Simulation summary

ScBiS (P4/nmm)
functional: hybrid DFT (HSE06)
calculated band gap Eg: 0.0 eV

C6H18Si2Te (C2/c, monoclinic)
functional: PBEsol+D3(BJ)
calculated band gap Eg: 3.9 eV